Calculated properties

When the (5 1 1) facet of zirconium dialuminide [Cmmm] is calculated with r2SCAN meta-GGA, the work function is 4.0 eV.
When NaSi4As5 [P21/m] is calculated with r2SCAN+rVV10, the energy of formation is -0.1 eV/atom.
We ran r2SCAN meta-GGA on NiLu2Si6 [C2/m] and found that its volume is 17 Å³/atom.
We ran HSE06 hybrid DFT on CuAgSiS3 [Cc] and found that its theoretical band gap is 2.3 eV.
We ran r2SCAN+rVV10 on Zn2Cd2Te3Se [C2] and found that its volume is 30 Å³/atom.
We ran r2SCAN+rVV10 on Ru2ZnSn [P4/mmm] and found that its shear modulus is 94 GPa and its Young's modulus is 245 GPa.
We ran r2SCAN meta-GGA on the (1 1 0) facet of RuNbTa2 [Fm-3m] and found that its work function is 4.5 eV.
When Si4B2O11 [P-1] is calculated with r2SCAN+rVV10, the bulk modulus is 40 GPa.
We ran HSE06 hybrid DFT on TaLi6Sb17O48 [C2] and found that its energy of formation is -1.5 eV/atom.
When Zr2ScAs3 [P4/nmm] is calculated with r2SCAN meta-GGA, the net moment is 0.0 μB/atom.
We ran r2SCAN meta-GGA on the (30-31) facet of Co3NdSi2 [P6/mmm] (NSP calculation) and found that its work function is 3.9 eV.
We ran HSE06 hybrid DFT on CrGaO3 [C2/m] and found that its theoretical least direct gap is 4.56 eV, its density is 5.35 g/cm³ and its energy above competing phases is -10 meV/atom.
When TlAsO2 [P21/c] is calculated with r2SCAN+rVV10, the net moment is 0.0 μB/atom.
We ran r2SCAN+rVV10 on SnHgAg2Te4 [P-42m] (face: (1 0 0)) (remark: with most of the surface rearranged) and found that its flatness of the equilibrium shape is 1.22, its elongation of the equilibrium shape is 1, its formation energy of a 5 nm particle is -0.034 eV per atom and its share of the equilibrium shape on {100} is 0.0 %.
When Ga26TlSbAs26 [F-43m] is calculated with DFT (PBEsol), the density is 5.44 g/cm³ and the energy above competing phases is 21 meV/atom.
We ran r2SCAN meta-GGA on Ir7Ca4As6 [Im-3m] and found that its theoretical band gap is 0.0 eV.